Calculated properties

HSE06 hybrid DFT gives the point defect In_Al in sapphire (Al2O3) (neutral charge state) an interatomic separation r(In-O) for the 3 O atoms closest to In of 2.00 Å, an In–O bond-stretching force constant (3 nearest O neighbours) of 14.4 eV/Å², an interatomic distance r between In and its 4th–6th closest O atoms of 2.18 Å and a radial spring constant between indium and the 4th to 6th closest oxygen atoms of 5.2 eV/Å². DFT (PBEsol) predicts that the (101)[010] symmetric tilt GB in C11b-structured MoSi2 (remark: not checked against measurements; the cut leaves faces that lie above the crystal's plain ones) has a work of separation (W_sep) of 5.23 J/m^2. r²SCAN+rVV10 gives the (21-30) 180° domain wall in wurtzite AlP (IDB* model, kink interval 2½ cells, step mechanism: kink motion, biaxial strain (in the plane perpendicular to the polarization axis): +3%) (remark: not checked against measurements) a DW energy of 195 mJ/m², an Ea for one-step motion of the whole domain wall, per unit area of 142.3 mJ/m², a depinning field for rigid motion of the whole domain wall at 0 K of 26 MV/cm and a ΔP across the domain wall of 173.4 μC/cm². rev-vdW-DF2 predicts that the reaction CH2NH* → CHNH* + H* on Si-terminated NbSi2(10-12) has a length of the breaking C-H bond in the transition state of 1.71 Å, an absolute value of the transition-state imaginary frequency, frozen slab of 946 1/cm, a transition-state net Bader charge of the adsorbate of -1.71 e and a change in forward activation energy on including zero-point energy of -0.16 eV. r2SCAN meta-GGA predicts that an O atom (neighbours Ga at 2.00 Å (which has 5 O), Zn at 2.03 Å (5 O), Zn at 2.08 Å (4 O), In at 2.10 Å (4 O); 2.91 Å from the defect) at an O vacancy (charge +2; the missing O was bonded to 1 In, 1 Ga and 1 Zn; nearest metals In at 2.6 Å, Zn at 2.9 Å and Zn at 3.4 Å) in low-density amorphous InGaZnO4 (5.24 g/cm³) (remark: not checked against measurements; a learned potential made the glass; includes a lasting rearrangement of the glass; without the cell's charged background, about 0.2 eV higher per unit of positive charge; with the core hole its sign may differ) has an initial-state chemical shift of the O 1s binding energy from its mean in the defect-free film of 0.85 eV and an initial-state ΔBE(O 1s) vs. the same atom without the defect of 0.59 eV. LAK + Boltzmann transport with a constant mean free path gives Cd1 Ge2 Y2 (P4/mbm) (after r2SCAN structural relaxation) (remark: the same calculation in r2SCAN missed its lab check; a component's sign depends on the scattering that is assumed) an ordinary Hall effect (OHE) coefficient in a weak a-axis magnetic field at 295 K (negative for electrons) of -2.96 ×10⁻¹⁰ m³/C, a low-field ordinary Hall coefficient RH at 295 K for B ∥ c of 21.1 ×10⁻¹⁰ m³/C and a direction-averaged ordinary low-field Hall coefficient RH at 295 K (negative for electrons) of 5.04 ×10⁻¹⁰ m³/C. scalar-relativistic LDA gives the isolated neutral Na–Sc diatomic system (pair energy minus the sum of the isolated-atom energies, lowest state found) (remark: not checked against measurements) a potential energy of interaction with the atoms 0.9 Å apart of 83.83 eV, a potential energy of interaction with the atoms 1 Å apart of 57.79 eV, a potential energy of interaction with the atoms 1.1 Å apart of 39.27 eV, a potential energy of interaction with the atoms 1.2 Å apart of 26.46 eV, a potential energy of interaction with the atoms 1.3 Å apart of 17.92 eV and a potential energy of interaction with the atoms 1.4 Å apart of 12.02 eV. ωB97M-V/SMD//B3LYP-D4 predicts that the aqueous oxidation of the Si-Si bond of SiH(OH)-SiH2 in the ring SiH(OH)(SiH2)4 (a cluster model of amorphous silicon) by peracetic acid (3 further explicit waters, etchant at 1 mol/L, multistep oxidation) (remark: this method missed its lab check) has a ΔEel(separated reactants → reactant complex) of -46.8 kJ/mol, an electronic energy of TS1 (Si–O bond formation) relative to the isolated reactants of 3.1 kJ/mol, a ΔE_elec of the intermediate (adduct) vs. separated reactants of -5.1 kJ/mol, an electronic energy of the second transition state relative to the separated reactants (Si-O forms, Si-Si breaks and O-O breaks) of 11.3 kJ/mol and a product complex (PC) electronic energy relative to infinitely separated reactants of -579.3 kJ/mol.